With r2SCAN meta-GGA, we obtain for the point defect V_{Nb}^{×} in Fe2Nb [Fd-3m] (24-site supercell) a mean outward shift of the defect site's first shell of neighbours of -0.054 Å and a largest shift of a host atom of 0.201 Å.
Calculations on the (110) surface of Hf2ZrC3 [I4/mmm] (6.9 Å film) with DFT (PBEsol) yield a density of states within about 0.2 eV of the Fermi level of 0.188 states/eV per atom.
With DFT (PBEsol), we obtain for the (110) surface of Sr5AgZn4 [P4/mmm] (5.4 Å film) (remark: doubtful) a density of states within about 0.2 eV of the Fermi level of 0.805 states/eV per atom.
Calculations on Hg substituting for Cd (site 1 of 2) in MgCd3Te4 [Pmm2] (1 in 12) with DFT (PBEsol) yield a substitution energy of 0.5 eV.
Calculations on RbKCaH4 [I4mm] with HSE12s yield a theoretical smallest direct gap of 4.535 eV.
Calculations on the (001) surface of Nb6Mo5Rh [Immm] (20.3 Å film) with r2SCAN meta-GGA yield a surface energy of 2.9 J/m².
With rSCAN, we obtain for Ta substituting for Ni (14-fold site) in Ti3Ni4 [R-3] (1 in 16) a density of states within about 0.4 eV of the Fermi level of 0.918 states/eV per atom.
Calculations on Bi2Ag2RbCs3 [Pm] with PET-OMat-S (machine-learned potential) yield a bulk modulus of 12 GPa.
Calculations on the point defect Ta_{Zr} in ZrW2O8 (zirconium tungstate) [Pmn21] (1 of 4 replaced) with DFT (PBEsol) yield a substitution energy of 2.6 eV.
Calculations on a sheet of U4O8BrCl3 with HSE06 hybrid DFT (remark: doubtful) yield an ionization potential of 7.5 eV.
Calculations on a (001)-oriented YPo surface [Fm-3m] (slab thickness = 9.4 Å) with DFT (PBEsol) (remark: doubtful) yield a work function of 3.0 eV.
Calculations on RuI3 (ruthenium(III) iodide) [P-31m] with r2SCAN meta-GGA yield a density of states within about 0.2 eV of the Fermi level of 0.812 states/eV per atom, a spin polarisation near the Fermi level of -75.79 % and a largest spin moment on one atom of 0.638 μB.
With optB86b-vdW, we obtain for Pd14ZnAs [Amm2] a density of states within about 0.4 eV of the Fermi level of 1.139 states/eV per atom.
Calculations on a (001)-oriented TlBeBr3 surface [C2/m] (slab thickness = 16.3 Å) with DFT-LDA yield a theoretical band gap of 3.4 eV.
With TM, we obtain for NbZnF6 [P312] a density of states within about 0.4 eV of the Fermi level of 0.964 states/eV per atom.
Calculations on Pt3PdSi4 [Pm] with DFT (PBEsol) yield a volume of 15 Å³ per atom.
With r2SCAN meta-GGA, we obtain for the point defect Rh_{Pt}^{×} in PtRhMo3W3 [P-4m2] (32-site supercell) a mean outward shift of the defect site's first shell of neighbours of -0.011 Å and a largest shift of a host atom of 0.013 Å.
With r2SCAN+D3(BJ)-ATM, we obtain for the point defect O_{i}^{×} in Ti3Si2 [P4/mbm] (30-atom cell, Ti-rich growth conditions) a defect formation energy of -4.5 eV.
With DFT (PBEsol), we obtain for ZnPd4Sc2Y [R-3m] an energy of formation of -0.8 eV per atom.
Calculations on a (001)-oriented Ga2V2Nb surface [C2/m] (slab thickness = 4.8 Å) with PBEsol+DMFT yield a largest lasting moment of a d shell in the paramagnet of 2.375 μB and a largest instantaneous moment of a d shell of 2.880 μB.
With DFT (PBEsol), we obtain for the point defect Au_{In}^{×} (site 2 of 2) in In4AuPd15 [P4/mmm] (40-site supercell) a density of states within about 0.4 eV of the Fermi level of 0.884 states/eV per atom.
Calculations on W2Nb5 [I4/mmm] with PET-OMat-S (machine-learned potential) yield a bulk modulus of 200 GPa.
Calculations on a two-dimensional (2D) nanosheet of ZnPSeS2 [C2/m] (2-layer slab) with rVV10 yield an ionization potential of 6.0 eV.
Calculations on cubic inverse perovskite Ca3SiO with r2SCAN meta-GGA yield a bulk modulus of 66 GPa.